First-principles data

1. Pr2Zn17 in P63/mmc: r²SCAN ρλ product along the least favorable axis 23.4 ×10⁻¹⁶ Ω m²
2. Cr3GaN in P-4m2: r²SCAN ρλ product along the least favorable axis 40.9 ×10⁻¹⁶ Ω m²
3. FePd5P in P4/mmm: r²SCAN ρλ product along the least favorable axis 48.4 ×10⁻¹⁶ Ω m²
4. Y3RuPt2InSn2 in Amm2: r²SCAN ρλ product along the least favorable axis 27.0 ×10⁻¹⁶ Ω m²
5. Pd5Pt6Bi in Immm: r²SCAN ρλ product along the least favorable axis 12.7 ×10⁻¹⁶ Ω m²
6. Zr2Be2Al in P4/mbm: r²SCAN ρλ product along the least favorable axis 16.8 ×10⁻¹⁶ Ω m²
7. FeB-type YCu in Pnma: r²SCAN ρλ product along the least favorable axis 22.4 ×10⁻¹⁶ Ω m²
8. Zr8Co2Zn in C2/m: r²SCAN ρλ product along the least favorable axis 38.3 ×10⁻¹⁶ Ω m²
9. LaMg2Ag in Cmcm: r²SCAN ρλ product along the least favorable axis 23.4 ×10⁻¹⁶ Ω m²
10. LaMgPd in Pmma: r²SCAN ρλ product along the least favorable axis 28.8 ×10⁻¹⁶ Ω m²
11. Pt2Cu5 in C2/m: r²SCAN ρλ product along the least favorable axis 12.7 ×10⁻¹⁶ Ω m²
12. Mg7Sn in P-6m2: r²SCAN ρλ product along the least favorable axis 13.7 ×10⁻¹⁶ Ω m²